Computed values

Within r2SCAN, MgCa3O (Pm-3m) is found to have a density of states within about 0.2 eV of the Fermi energy of 0.517 states/eV per atom, a Drude ħω_p (rms average over x, y and z) of 3.868 eV and a direction-averaged ρλ of 17.50 10⁻¹⁶ Ω m².
MgLaAg2Al (I-4m2) (on the lattice of MgLaCu2Al) was studied in HSE06, where its density of states within about 0.2 eV of the Fermi energy equals 0.612 states/eV per atom.
Within WC, Zn2YGe (P4/mmm) (+0.8% biaxial strain in the (001) plane) is found to have a density of states within about 0.2 eV of the Fermi energy of 0.304 states/eV per atom and a mean carrier speed at the Fermi energy of 8.699 10⁵ m/s.
Within HSE06, RuInAs (P-62m) is found to have a density of states within about 0.2 eV of the Fermi energy of 0.432 states/eV per atom.
Al2Ag2La (I4/mmm) (+2% uniaxial strain along [110]) was studied in r2SCAN+D3(BJ)+SOC, where its density of states within about 0.2 eV of the Fermi energy equals 0.532 states/eV per atom, its energy relative to the unstrained structure equals 1.775 meV per atom and its uniaxial normal stress (compression negative) equals 1.358 GPa.
W2VTi (P4/mmm) was studied in LDA, where its density of states within about 0.2 eV of the Fermi energy equals 1.197 states/eV per atom and its mean carrier speed at the Fermi energy equals 4.582 10⁵ m/s.
Zn2AuRu (Fm-3m) was studied in r2SCAN+SOC, where its density of states within about 0.2 eV of the Fermi energy equals 0.371 states/eV per atom and its mean carrier speed at the Fermi energy equals 5.652 10⁵ m/s.
Within mBEEF, Al2Mo3Ru3 (R32) is found to have a density of states within about 0.2 eV of the Fermi energy of 0.707 states/eV per atom.
Bi3Zn4Ba2P (C222) (+1.5% biaxial strain in the (001) plane) was studied in r2SCAN+SOC (remark: doubtful), where its density of states within about 0.2 eV of the Fermi energy equals 0.246 states/eV per atom and its energy relative to the unstrained structure equals 3.198 meV per atom.
Within PBEsol, La2ZnGe (Fm-3m) is found to have a density of states within about 0.2 eV of the Fermi energy of 0.717 states/eV per atom, a mean carrier speed at the Fermi energy of 3.474 10⁵ m/s, a Hill-averaged shear modulus G_H of 26.03 GPa, a Young's modulus E in the Hill approximation of 68.40 GPa, a C11 of 82.57 GPa and a C12 of 50.47 GPa.
Within PBEsol+SOC, Mo2Zr2CN3 (Cmmm) is found to have a density of states within about 0.2 eV of the Fermi energy of 0.508 states/eV per atom.
Within BEEF-vdW, Ti2Ag (I4/mmm) is found to have a density of states within about 0.2 eV of the Fermi energy of 0.814 states/eV per atom and a mean carrier speed at the Fermi energy of 3.029 10⁵ m/s.